DFT results

β-Si3N4(10-10) with 3.0 HCl/nm² adsorbed on the bare surface (surface unit cell of 1.32 nm²) was studied in r²SCAN+rVV10 (remark: a rebuilt layer, which a real surface needn't reach; from a provisional projection), where its mean H-N ICOHP (added H bonded to 1 N) equals -8.59 eV and its mean H-N bond order ICOBI (added H bonded to 1 N) equals 0.83. the gas-phase dissociation SbMe2(SMe)⁻ → SbMe(SMe)⁻ + CH3 was studied in ωB97M-V//ωB97X-D3(BJ) (remark: not checked against measurements), where its dissociation energy at 0 K equals 1.15 eV.